Calculated properties

1. hexagonal yttrium gallium aluminum germanide Y3Ga3AlGe2 (P-62m): r²SCAN elastic constant (C11) 96.5 GPa, elastic constant (C12) 73.5 GPa, elastic constant (C13) 52.1 GPa, elastic constant (C33) 143 GPa, elastic constant (C44) 35.1 GPa
2. cubic Ni-Rh compound Ni7Rh (Fm-3m): r²SCAN mean Bader charge (Ni) 0.05 e, mean Bader charge (Rh) -0.37 e
3. tetragonal Hf-Zr-Bi compound HfZr2Bi (I-4): r²SCAN volume 23.8 Å³ per atom
4. Pb5Mn3Cl16 (Cm): r2SCAN+U+rVV10 net magnetic moment 0.21 μB per atom
5. orthorhombic B3O6Y (Pca21): r²SCAN hole mass (along c) 3.2 m_e, hole mass (along b) 5.4 m_e, hole mass (along a) 9.9 m_e
6. BSeS (P-1): r2SCAN+rVV10 nearest neighbours (B–S) 1.82 Å, nearest neighbours (B–Se) 1.92 Å
7. SrNiSn (P4/nmm): r²SCAN resistivity times mean free path along worst axis 41.5 ×10⁻¹⁶ Ω m²
8. hexagonal barium palladium antimonide BaPdSb (P-6m2): r2SCAN+rVV10 states at the Fermi level per eV per atom of its element (Ba 5d) 0.32, states at the Fermi level per eV per atom of its element (Pd 4d) 0.43, states at the Fermi level per eV per atom of its element (Sb 5s) 0.021, states at the Fermi level per eV per atom of its element (Sb 5p) 0.80